{"formula": "Sb substituting for Si at the coincidence interface of B20 CoSi(001) with O-terminated α-quartz SiO2(0001)", "case": "one solute atom per 1.54 nm², matched at 8:7 surface cells, rotated by 0°, SiO2 strained by 2.9% and 1.8%", "xc": "GGA-PBEsol", "remark": "the same calculation in r2SCAN missed its lab check; an idealized interface, with no sites tried inside the SiO2; the partner has distorted; the host has moments that may be an artifact; the interface was relaxed in a higher electronic state; the conductor would break within itself first; the fracture surfaces are metastable; the bare oxygen-rich face may have a lower form", "change in Griffith work of interfacial separation per solute atom (Rice-Wang, negative if embrittling), solute on the CoSi fracture surface [eV]": -1.72}
{"formula": "Si segregant at the N-terminated Ir(111)/TiN(111) coincidence interface", "case": "one solute per 1.02 nm² of interface, lattice-matched at 16:13 surface cells with a 13.9° twist, mismatch strain of 0.8% and 0.8% taken up by TiN", "xc": "r²SCAN", "remark": "this method missed its lab check; an idealized interface, with no sites tried inside the TiN", "Rice-Wang ΔW_sep per solute, solute retained on the cleaved Ir surface (< 0 embrittling) [eV]": 0.07, "change in ideal work of separation per area, solute remaining on the Ir surface [J/m^2]": 0.01}
{"formula": "Ag at the Σ13 (431)[-111] symmetric tilt grain boundary in bcc Mo", "case": "one solute atom per 1.01 nm²", "xc": "RPBE", "remark": "only its sign in r2SCAN was checked against measurements", "Rice-Wang change in work of separation per solute atom, solute at its most stable site on either fracture surface (negative if embrittling) [eV]": -1.66}
{"formula": "interfacial N in the Ir(111)/Ta-TaN(0001) coincidence interface (Ta-terminated TaN, WC structure type)", "case": "one solute per 1.02 nm² of interface, lattice-matched at 16:13 surface cells with a 13.9° twist, mismatch strain of 2.7% and 2.7% taken up by TaN", "xc": "GGA-PBEsol", "remark": "the same calculation in r2SCAN missed its lab check; an idealized interface, with no sites tried inside the TaN; the conductor would break within itself first", "Rice-Wang ΔW_sep per solute, solute retained on the cleaved Ir surface (< 0 embrittling) [eV]": -0.17}
{"formula": "As substituting for Si at the Σ5 (210)[001] symmetric tilt grain boundary in fluorite NiSi2", "case": "one solute atom per 1.30 nm²", "xc": "r²SCAN", "remark": "not checked against measurements; the cut leaves faces that lie above the crystal's plain ones", "Rice-Wang change in work of separation per solute atom, solute at its most stable site on either fracture surface (negative if embrittling) [eV]": -1.10, "ΔW_sep (solute at its lowest-energy fracture-surface site) [J/m^2]": -0.14, "surface segregation energy from a substitutional site in bulk NiSi2, solute at its most stable site on either fracture surface (negative if bound) [eV]": -1.79}
{"formula": "interstitial O at the Σ7 (321)[-111] symmetric tilt grain boundary in CsCl-type NiAl", "case": "one solute atom per 0.92 nm²", "xc": "r²SCAN", "remark": "not checked against measurements", "Rice-Wang ΔW_sep per solute, no solute migration to a better surface site after cleavage (< 0 embrittling) [eV]": -0.90, "work of separation with solute minus that without, per area (solute not moved to another surface site after cleavage) [J/m^2]": -0.16, "ΔE_seg,FS of an interstitial solute from bulk NiAl, no solute repositioning after cleavage (negative if bound) [eV]": -2.45}
{"formula": "Si substituting for Rh at the coincidence interface of RhAl(110) with O-terminated α-quartz SiO2(0001)", "case": "one solute atom per 1.25 nm², matched at 10:6 surface cells, rotated by 0°, SiO2 strained by 0.9% and -1.1%", "xc": "RPBE", "remark": "the same calculation in r2SCAN missed its lab check; an idealized interface, with no sites tried inside the SiO2; the partner has distorted; the conductor would break within itself first; the fracture surfaces are metastable; the bare oxygen-rich face may have a lower form", "change in Griffith work of interfacial separation per solute atom (Rice-Wang, negative if embrittling), solute on the RhAl fracture surface [eV]": 1.23}
{"formula": "phosphorus at the coincidence-lattice interface between the (110) face of Mo and the (001) face of TiN", "case": "one solute per 0.84 nm² of interface, lattice-matched at 12:10 surface cells with a 26.2° twist, mismatch strain of -1.9% and -4.1% taken up by TiN", "xc": "r²SCAN", "remark": "this method missed its lab check; an idealized interface, with no sites tried inside the TiN; the fracture surfaces are metastable", "change in Griffith work of interfacial separation per solute atom (Rice-Wang, negative if embrittling), solute on the TiN fracture surface [eV]": 3.01, "ΔW_sep/A, solute on the TiN fracture surface [J/m^2]": 0.57}
{"formula": "H at the Rh/β-Si3N4 coincidence phase boundary, (111) plane of Rh against (0001) plane of β-Si3N4", "case": "one solute per 1.56 nm² of interface, lattice-matched at 25:3 surface cells with a 30° twist, mismatch strain of 2% and 2% taken up by Si3N4", "xc": "GGA-PBEsol", "remark": "the same calculation in r2SCAN missed its lab check; an idealized interface, with no sites tried inside the Si3N4; includes a transfer of charge that parted faces wouldn't have", "change in Griffith work of interfacial separation per solute atom (Rice-Wang, negative if embrittling), solute on the Si3N4 fracture surface [eV]": -0.46}
{"formula": "substitutional Cl on Mo sites at the (103)[010] symmetric tilt grain boundary of C11b-MoSi2", "case": "Γ = 1/0.99 atoms/nm²", "xc": "r²SCAN", "remark": "not checked against measurements", "Rice-Wang ΔW_sep per solute, no solute migration to a better surface site after cleavage (< 0 embrittling) [eV]": -5.89, "work of separation with solute minus that without, per area (solute not moved to another surface site after cleavage) [J/m^2]": -0.95, "free surface segregation energy E_seg (bulk MoSi2 substitutional reference, solute not moved from its as-cleaved site, exothermic negative) [eV]": -6.85}
{"formula": "interstitial O at the Si-terminated NiSi2(111)–Ta-terminated WC-type TaN(0001) coincidence boundary", "case": "one solute per 0.88 nm² of interface, lattice-matched at 7:12 surface cells with a 10.9° twist, mismatch strain of -1% and -1% taken up by TaN", "xc": "r²SCAN", "remark": "this method missed its lab check; an idealized interface, with no sites tried inside the TaN; the host has moments that may be an artifact; the conductor would break within itself first", "change in Griffith work of interfacial separation per solute atom (Rice-Wang, negative if embrittling), solute on the NiSi2 fracture surface [eV]": 0.60, "ΔW_sep/A, solute on the NiSi2 fracture surface [J/m^2]": 0.11}
{"formula": "B interstitial at the coincidence-site-lattice interface between tetragonal WSi2(110) and Ti-terminated TiN(111)", "case": "one solute per 0.71 nm² of interface, lattice-matched at 4:9 surface cells with a 0.2° twist, mismatch strain of 1.2% and 0.4% taken up by TiN", "xc": "GGA-PBEsol", "remark": "the same calculation in r2SCAN missed its lab check; an idealized interface, with no sites tried inside the TiN; the conductor would break within itself first", "change in Griffith work of interfacial separation per solute atom (Rice-Wang, negative if embrittling), solute on the WSi2 fracture surface [eV]": -0.13}
{"formula": "interfacial Si at coincident Cu(111)/Ru(0001)", "case": "one solute per 0.72 nm² of interface, lattice-matched at 13:12 surface cells with a 16.1° twist, mismatch strain of -2.7% and -2.7% taken up by Ru", "xc": "r²SCAN", "remark": "this method missed its lab check; an idealized interface, with no sites tried inside the Ru; the conductor would break within itself first", "Rice-Wang ΔW_sep per solute, solute retained on the cleaved Cu surface (< 0 embrittling) [eV]": 0.07, "change in ideal work of separation per area, solute remaining on the Cu surface [J/m^2]": 0.02}
{"formula": "Zn segregant at the Ti-terminated Rh(111)/TiN(111) coincidence interface", "case": "one solute per 1.00 nm² of interface, lattice-matched at 16:13 surface cells with a 13.9° twist, mismatch strain of -0.4% and -0.4% taken up by TiN", "xc": "RPBE", "remark": "the same calculation in r2SCAN missed its lab check; an idealized interface, with no sites tried inside the TiN; the conductor would break within itself first", "Rice-Wang ΔW_sep per solute, solute retained on the cleaved Rh surface (< 0 embrittling) [eV]": -0.45}
{"formula": "N at the Σ13 (431)[-111] symmetric tilt grain boundary in fcc Cu", "case": "one solute atom per 0.98 nm²", "xc": "GGA-PBEsol", "remark": "only its sign in r2SCAN was checked against measurements", "Rice-Wang change in work of separation per solute atom, solute at its most stable site on either fracture surface (negative if embrittling) [eV]": -0.29}
{"formula": "interfacial O at coincident Cu(111)/Ti(0001)", "case": "one solute per 0.66 nm² of interface, lattice-matched at 4:3 surface cells with a 30° twist, mismatch strain of -0.6% and -0.6% taken up by Ti", "xc": "RPBE", "remark": "the same calculation in r2SCAN missed its lab check; an idealized interface, with no sites tried inside the Ti; the conductor would break within itself first", "Rice-Wang ΔW_sep per solute, solute retained on the cleaved Ti surface (< 0 embrittling) [eV]": -1.45}
{"formula": "Pb segregated at the Σ7 (321)[-111] symmetric tilt grain boundary in fcc Au", "case": "Γ = 1/0.95 atoms/nm²", "xc": "RPBE", "remark": "only its sign in r2SCAN was checked against measurements", "Rice-Wang change in work of separation per solute atom, solute at its most stable site on either fracture surface (negative if embrittling) [eV]": -0.72}
{"formula": "Si at the Mo(110)/N-terminated wurtzite AlN(000-1) coincidence interface", "case": "one solute per 0.84 nm² of interface, lattice-matched at 6:5 surface cells with a 19.5° twist, mismatch strain of 1.4% and -0.6% taken up by AlN", "xc": "RPBE", "remark": "the same calculation in r2SCAN missed its lab check; an idealized interface, with no sites tried inside the AlN", "Rice-Wang ΔW_sep per solute, solute retained on the cleaved Mo surface (< 0 embrittling) [eV]": -0.59}
{"formula": "interstitial O at the (101) twin boundary in C54 TiSi2", "case": "Γ = 1/0.80 atoms/nm², orthorhombic axes labelled so that a < b < c", "xc": "r²SCAN", "remark": "not checked against measurements; the host has moments that may be an artifact", "Rice-Wang change in work of separation per solute atom, solute at its most stable site on either fracture surface (negative if embrittling) [eV]": -2.83, "ΔW_sep (solute at its lowest-energy fracture-surface site) [J/m^2]": -0.56, "surface segregation energy from an interstitial site in bulk TiSi2, solute at its most stable site on either fracture surface (negative if bound) [eV]": -3.29}
{"formula": "Al3Sc(111) / TaN(0001) (WC type, Ta-terminated) coincidence interface containing interstitial N", "case": "one solute per 0.87 nm² of interface, lattice-matched at 1:4 surface cells with a 0° twist, mismatch strain of -1.6% and -1.6% taken up by TaN", "xc": "r²SCAN", "remark": "this method missed its lab check; an idealized interface, with no sites tried inside the TaN; the host has moments that may be an artifact; the conductor would break within itself first", "change in Griffith work of interfacial separation per solute atom (Rice-Wang, negative if embrittling), solute on the TaN fracture surface [eV]": -1.77, "ΔW_sep/A, solute on the TaN fracture surface [J/m^2]": -0.33}
{"formula": "Cu at the Σ3 (111)[1-10] symmetric tilt grain boundary in fcc Al", "case": "one solute atom per 0.83 nm²", "xc": "r²SCAN", "remark": "only its sign was checked against measurements", "Rice-Wang ΔW_sep per solute, no solute migration to a better surface site after cleavage (< 0 embrittling) [eV]": 0.13, "work of separation with solute minus that without, per area (solute not moved to another surface site after cleavage) [J/m^2]": 0.03}
{"formula": "P at the coincidence interface of Cu(111) with N-terminated TiN(111)", "case": "one solute atom per 0.66 nm², matched at 4:3 surface cells, rotated by 30°, TiN strained by -2.4% and -2.4%", "xc": "GGA-PBEsol", "remark": "the same calculation in r2SCAN missed its lab check; an idealized interface, with no sites tried inside the TiN", "change in Griffith work of interfacial separation per solute atom (Rice-Wang, negative if embrittling), solute on the TiN fracture surface [eV]": -2.09}
{"formula": "substitutional Mg on Si sites at the Σ11 (113)[1-10] symmetric tilt grain boundary of fluorite-type CoSi2", "case": "Γ = 1/0.94 atoms/nm²", "xc": "r²SCAN", "remark": "not checked against measurements; the host has moments that may be an artifact; the fracture surfaces are metastable", "Rice-Wang change in work of separation per solute atom, solute at its most stable site on either fracture surface (negative if embrittling) [eV]": -1.35, "ΔW_sep (solute at its lowest-energy fracture-surface site) [J/m^2]": -0.23, "surface segregation energy from a substitutional site in bulk CoSi2, solute at its most stable site on either fracture surface (negative if bound) [eV]": -2.59}
{"formula": "Ta at the (21-31) TB in hcp Ru", "case": "Γ = 1/0.93 atoms/nm²", "xc": "RPBE", "remark": "only its sign in r2SCAN was checked against measurements", "Rice-Wang ΔW_sep per solute, no solute migration to a better surface site after cleavage (< 0 embrittling) [eV]": 0.23}